Computed values

With HSE06 at r2SCAN's lattice, we obtain for an O–Ti defect pair (Oᵢ–Ti_Hf) in monoclinic HfO₂ (q = +2, point group C1) a mean separation of the defect's oxygen atom from 2 neighbouring oxygen atoms of 1.428 angstrom.